Calculated properties

We ran a mean-field microkinetic model on rev-vdW-DF2 (worse than guessing on published processes) on thermal ALD of iridium from cyclopentadienylbis(ethylene)iridium(I) and O3 on Ir(111) (doses: 10 Pa for 2 s then 100 Pa for 10 s, with 5 s purges) (remark: this model missed its lab check; the model has no sink for the precursor's carbon, so any that stays limits growth; saturation is unsure, as dense layers rebuild the surface; no growth of Ir, with solid IrO2 favoured; that may be false, as this functional puts deposition too far uphill) and found that its net Ir growth per cycle (200 °C) is 0.00 atoms/nm².